Simulation summary

Compound  System  Theory  Remark  Initial-state O 1s binding-energy shift (relative to its element's mean in the defect-free film) [eV]  Initial-state O 1s binding-energy shift (relative to the same atom without the defect) [eV]
amorphous In-Zn oxide (In:Zn = 1:5)  O atom (bonded to 3 In and 1 Zn; 2.84 Å from the defect) at an O vacancy (charge 0; the missing O was bonded to 2 In and 2 Zn; nearest metals Zn at 1.7 Å, In at 1.9 Å, In at 2.3 Å, Zn at 2.3 Å and Zn at 2.9 Å)  r2SCAN  not checked against measurements; a learned potential made the glass; it may ionize in a larger cell; with the core hole its sign may differ  -0.04  0.19
amorphous multicomponent oxide with In, Ga and Zn cations in a mole ratio of 3:2:1  O atom (neighbours Ga at 1.86 Å (which has 5 O), Zn at 1.88 Å (3 O), In at 2.05 Å (5 O); 3.65 Å from the defect) at an O vacancy holding one H (charge +1; as H on metal; the missing O was bonded to 1 Ga and 3 Zn; nearest metals Ga at 1.8 Å, Zn at 2.1 Å, Zn at 2.4 Å, Zn at 2.5 Å and In at 3.2 Å)  r2SCAN  not checked against measurements; a learned potential made the glass; without the cell's charged background, about 0.2 eV higher per unit of positive charge; with the core hole its sign may differ  0.30  0.31
amorphous In-Ga-Zn oxide (In:Ga:Zn = 2:1:3)  O atom (bonded to 2 In and 2 Zn; 3.08 Å from the defect) at an O vacancy holding one H (charge -1; as H on metal; the missing O was bonded to 3 In and 1 Zn; nearest metals In at 2.0 Å, In at 2.1 Å, Zn at 2.4 Å, Zn at 3.2 Å and Zn at 3.2 Å)  r2SCAN  not checked against measurements; a learned potential made the glass; it may ionize in a larger cell; metals trap two of the electrons, and in HSE06 such forms are almost never as stable as charge +1; includes a lasting rearrangement of the glass; without the cell's charged background, about 0.2 eV higher per unit of positive charge; with the core hole its sign may differ  0.09  0.09
amorphous multicomponent oxide with In, Ga and Zn cations in a mole ratio of 1:2:1  O atom (bonded to 2 In, 1 Ga and 1 Zn; 3.87 Å from the defect) at interstitial H (charge -1; as H on metal; nearest metals Ga at 1.6 Å, Zn at 2.1 Å, In at 2.8 Å, Zn at 3.0 Å and Zn at 3.2 Å)  r2SCAN  not checked against measurements; a learned potential made the glass; usually not the lowest form at this charge; without the cell's charged background, about 0.2 eV higher per unit of positive charge; with the core hole its sign may differ  0.14  -0.05